DFT results

According to ωB97X-D3(BJ), gaseous Se(OH)2⁻ (doublet, anion of: dihydroxoselenium) has a distance from the selenium centre to a ligand oxygen atom of 2.009 Å and a bond angle ∠(O–Se–O) of 159 °.
At the PBE0-D3(BJ) level, gaseous Se(OEt)2 shows a Se-O internuclear separation (center-ligand) of 1.777 Å, an IAO net atomic charge on the central selenium atom of 0.66 e and a net Bader charge on the Se center of 0.97 e.
At the ωB97X-D3(BJ) level, gaseous SeOF (name: fluorooxoselenium) shows a r(Se-O) of 1.605 Å, a r(Se-F) of 1.750 Å and a θ_F-Se-O of 105 °.
According to PBE0-D3(BJ), gaseous Se(OMe)2 has a Se-O internuclear separation (center-ligand) of 1.778 Å, an IAO net atomic charge on the central selenium atom of 0.67 e and a net Bader charge on the Se center of 0.97 e.
At the ωB97X-D3(BJ) level, gaseous Se(OEt)2⁻ (doublet, anion of: diethoxoselenium) shows a distance from the selenium centre to a ligand oxygen atom of 1.992 Å and a bond angle ∠(O–Se–O) of 162 °.
According to ωB97X-D3(BJ), gaseous SeO2Cl⁻ (singlet, anion of: chlorodioxoselenium) has a distance from the selenium centre to a ligand oxygen atom of 1.619 Å, a r(Se-Cl) of 2.431 Å, a θ_Cl-Se-O of 102 ° and a bond angle ∠(O–Se–O) of 111 °.
At the ωB97X-D3(BJ) level, gaseous SeO2F (name: fluorodioxoselenium) shows a distance from the selenium centre to a ligand oxygen atom of 1.606 Å, a r(Se-F) of 1.731 Å, a θ_F-Se-O of 104 ° and a bond angle ∠(O–Se–O) of 119 °.
According to ωB97X-D3(BJ), gaseous SeO2F2⁻ (doublet, anion of: difluorodioxoselenium) has a distance from the selenium centre to a ligand oxygen atom of 1.611 Å, a distance from the selenium centre to a ligand fluorine atom of 1.896 Å, a bond angle ∠(F–Se–F) of 142 °, a θ_F-Se-O of 100 ° and a bond angle ∠(O–Se–O) of 116 °.